We ran LDA on the (11$\bar{2}$0) surface plane of ordered AlAs$_{0.5}$Sb$_{0.5}$ [R3m] (film 18.7 angstroms in thickness) and found that its electron affinity is 4.55 eV.